DFT results

* Ta3W3Mo2 in Immm: PET-OMat-S (machine-learned potential) bulk modulus 243 GPa
* CdZn3S2Se2 in Cm, #8: Stillinger-Weber (force field) shear modulus (Hill average) 35.18 GPa, Young's modulus (Hill average) 90.98 GPa, Poisson's ratio (Hill average) 0.293, longitudinal speed of sound in a polycrystal 4.964 km/s, transverse speed of sound in a polycrystal 2.686 km/s, elastic Debye temperature 315.7 K
* Pd3PtGe2 in C2/c, #15, (001)-oriented surface, 7.6 Å film: r2SCAN mean distance to the nearest neighbour 2.455 Å, distance between the film's outermost nuclei 5.955 Å, shortest distance between two atoms 2.413 Å
* alpha-PbO2-type GeO2 in Pbcn, #60: HISS calculated band gap 5.6 eV; vs experiment: GeO2 (amorphous): optical gap 5.6 eV (absorption edge, fused glass)
* ZrFe2OsB2 in Cmmm, #65: PBEsol formation energy -0.5 eV/atom
* MnNiCu2 in I-4m2, (100) surface, 5.4 Å film: HSE06 (remark: doubtful: it includes the strain energy of another functional's geometry) surface energy 1.5 J/m2
* Sr2MgIr3Sb4 in P-4m2: r2SCAN lattice constant a 4.597 Å, lattice constant c 10.94 Å
* AlB2N3 in P-4m2, #115, Si_B defect (site 2 of 2), 25% Si: PBEsol calculated widest gap near the Fermi level 2.132 eV, calculated gap between filled and empty levels 0.000 eV
* HfTi3C2 in P-3m1, #164, V_Hf^× defect, 36-atom cell, from the pure elements: PET-OMAD-S (machine-learned potential) formation energy 5.0 eV
* MgZr3N in Pmmm: r2SCAN+SOC density of states within about 0.4 eV of the Fermi level 0.570 states/eV per atom
* Mg3YRhNi7 in Cm, #8, Ca_Mg defect (next to 1 Mg, 9 Ni, 3 Rh and 3 Y), 1 in 9: SCAN+rVV10 (remark: doubtful: it includes the strain energy of another functional's geometry) substitution energy 0.2 eV
* InGaSb2 in Pmc21, (010) surface, 7.7 Å film: r2SCAN surface energy 0.4 J/m2